{"compound": "RhRu₃Y₄", "space_group": "P4/mmm, no. 123", "system": "99Ru Mössbauer resonance", "method": "DFT (r2SCAN)", "mean isomer shift δ with respect to metallic ruthenium [mm/s]": -0.21}